Calculated properties

Task: estimate the DFT-r2SCAN result for Ir-193 Moessbauer spectrometry of Sc$_{3}$ZrIr$_{4}$ [R$\bar{3}$m].
Answer: average isomer shift relative to Ir metal 1.29 mm/s

Task: estimate the DFT-r2SCAN result for the 193Ir Mössbauer spectrum of FeIr3 [Imm2].
Answer: average isomer shift relative to Ir metal 0.32 mm/s

Q: What does DFT-r2SCAN give for Ir-193 Moessbauer spectrometry of MgIr$_{5}$Ga$_{4}$ [P4/mmm]?
A: The average isomer shift relative to Ir metal is -1.07 mm/s.

Q: What does DFT-r2SCAN give for the 193Ir Mössbauer spectrum of Sc5ZrIr4 [P4/mmm]?
A: The average isomer shift relative to Ir metal is 1.23 mm/s.

Task: estimate the DFT-r2SCAN result for Ir-193 Moessbauer spectrometry of Mg$_{6}$Ir$_{5}$Cu [Cmmm].
Answer: average isomer shift relative to Ir metal -0.18 mm/s

Task: estimate the DFT-r2SCAN result for Ir-193 Moessbauer spectrometry of W$_{5}$NiIr$_{4}$ [P4/mmm].
Answer: average isomer shift relative to Ir metal 0.78 mm/s

Q: What does DFT-r2SCAN give for Ir-193 Moessbauer spectrometry of V$_{3}$Ni$_{2}$Ir$_{3}$ [Immm]?
A: The average isomer shift relative to Ir metal is 1.33 mm/s.

Task: estimate the DFT-r2SCAN result for Ir-193 Moessbauer spectrometry of NiIr$_{5}$ [Pmmn].
Answer: average isomer shift relative to Ir metal 0.25 mm/s

Task: estimate the DFT-r2SCAN result for Ir-193 Moessbauer spectrometry of NbRhIr$_{4}$ [Cmmm].
Answer: average isomer shift relative to Ir metal 0.43 mm/s

Q: What does DFT-r2SCAN give for Ir-193 Moessbauer spectrometry of Y$_{3}$Ir$_{7}$B$_{2}$ [R$\bar{3}$m]?
A: The average isomer shift relative to Ir metal is 0.59 mm/s.

Task: estimate the DFT-r2SCAN result for Ir-193 Moessbauer spectrometry of Co$_{2}$Ir$_{3}$ [R$\bar{3}$m].
Answer: average isomer shift relative to Ir metal 0.54 mm/s

Q: What does DFT-r2SCAN give for the 193Ir Mössbauer spectrum of Zr2CoIrBi2 [Pm]?
A: The average isomer shift relative to Ir metal is 0.38 mm/s.